First-principles data

At the DFT-r2SCAN level, orthorhombic ZnTi (Pmma, no. 51) shows an interband part of Im ε(ω) at a photon energy of 3 eV of 13 and an interband part of Im ε(ω) at a photon energy of 5 eV of 5.6.
According to DFT-r2SCAN, trigonal MoVP2 (P-3m1, no. 164) has an interband part of Im ε(ω) at a photon energy of 0.5 eV of 34, an interband part of Im ε(ω) at a photon energy of 0.75 eV of 45, an interband part of Im ε(ω) at a photon energy of 1 eV of 40, an interband part of Im ε(ω) at a photon energy of 1.25 eV of 28, an interband part of Im ε(ω) at a photon energy of 1.5 eV of 27 and an interband part of Im ε(ω) at a photon energy of 2 eV of 23.
At the DFT-r2SCAN level, tetragonal In2PtNiBa (P4/nmm, no. 129) shows an interband part of Im ε(ω) at a photon energy of 0.5 eV of 47, an interband part of Im ε(ω) at a photon energy of 0.75 eV of 43, an interband part of Im ε(ω) at a photon energy of 1 eV of 29, an interband part of Im ε(ω) at a photon energy of 1.25 eV of 29, an interband part of Im ε(ω) at a photon energy of 1.5 eV of 21 and an interband part of Im ε(ω) at a photon energy of 2 eV of 14.
According to DFT-r2SCAN, monoclinic Al3Ag4 (Cm, no. 8) has an interband part of Im ε(ω) at a photon energy of 3 eV of 9.5 and an interband part of Im ε(ω) at a photon energy of 5 eV of 3.4.
At the DFT-r2SCAN level, monoclinic AgPdHf (C2/m, no. 12) shows an interband part of Im ε(ω) at a photon energy of 0.5 eV of 13, an interband part of Im ε(ω) at a photon energy of 0.75 eV of 9.9, an interband part of Im ε(ω) at a photon energy of 1 eV of 16, an interband part of Im ε(ω) at a photon energy of 1.25 eV of 17, an interband part of Im ε(ω) at a photon energy of 1.5 eV of 10 and an interband part of Im ε(ω) at a photon energy of 2 eV of 13.
According to DFT-r2SCAN, hexagonal InIrY (P-62m, no. 189) has an interband part of Im ε(ω) at a photon energy of 0.5 eV of 71, an interband part of Im ε(ω) at a photon energy of 0.75 eV of 69, an interband part of Im ε(ω) at a photon energy of 1 eV of 33, an interband part of Im ε(ω) at a photon energy of 1.25 eV of 28, an interband part of Im ε(ω) at a photon energy of 1.5 eV of 25 and an interband part of Im ε(ω) at a photon energy of 2 eV of 13.
At the DFT-r2SCAN level, tetragonal GaRu3Ti4 (P4/mmm, no. 123) shows an interband part of Im ε(ω) at a photon energy of 0.5 eV of 41, an interband part of Im ε(ω) at a photon energy of 0.75 eV of 35, an interband part of Im ε(ω) at a photon energy of 1 eV of 33, an interband part of Im ε(ω) at a photon energy of 1.25 eV of 28, an interband part of Im ε(ω) at a photon energy of 1.5 eV of 28 and an interband part of Im ε(ω) at a photon energy of 2 eV of 31.
At the DFT-r2SCAN level, monoclinic RuLaH5 (P21/m, no. 11) shows an interband part of Im ε(ω) at a photon energy of 0.5 eV of 5.4, an interband part of Im ε(ω) at a photon energy of 0.75 eV of 6.4, an interband part of Im ε(ω) at a photon energy of 1 eV of 7.6, an interband part of Im ε(ω) at a photon energy of 1.25 eV of 6.0, an interband part of Im ε(ω) at a photon energy of 1.5 eV of 5.9 and an interband part of Im ε(ω) at a photon energy of 2 eV of 4.5.
According to DFT-r2SCAN, HfTa2Pd9 (I4/mmm) has an interband part of Im ε(ω) at a photon energy of 0.5 eV of 10, an interband part of Im ε(ω) at a photon energy of 0.75 eV of 7.9, an interband part of Im ε(ω) at a photon energy of 1 eV of 13, an interband part of Im ε(ω) at a photon energy of 1.25 eV of 19, an interband part of Im ε(ω) at a photon energy of 1.5 eV of 20 and an interband part of Im ε(ω) at a photon energy of 2 eV of 22.
According to DFT-r2SCAN, cubic MoWTa2 (Fm-3m, no. 225) has an interband part of Im ε(ω) at a photon energy of 0.5 eV of 32, an interband part of Im ε(ω) at a photon energy of 0.75 eV of 27, an interband part of Im ε(ω) at a photon energy of 1 eV of 24, an interband part of Im ε(ω) at a photon energy of 1.25 eV of 25, an interband part of Im ε(ω) at a photon energy of 1.5 eV of 24 and an interband part of Im ε(ω) at a photon energy of 2 eV of 15.
According to DFT-r2SCAN, trigonal Cu8PdSc3 (P3m1, no. 156) has an interband part of Im ε(ω) at a photon energy of 3 eV of 11 and an interband part of Im ε(ω) at a photon energy of 5 eV of 6.6.
According to DFT-r2SCAN, orthorhombic Mo8W3V (Immm, no. 71) has an interband part of Im ε(ω) at a photon energy of 0.5 eV of 22, an interband part of Im ε(ω) at a photon energy of 0.75 eV of 21, an interband part of Im ε(ω) at a photon energy of 1 eV of 23, an interband part of Im ε(ω) at a photon energy of 1.25 eV of 26, an interband part of Im ε(ω) at a photon energy of 1.5 eV of 30 and an interband part of Im ε(ω) at a photon energy of 2 eV of 27.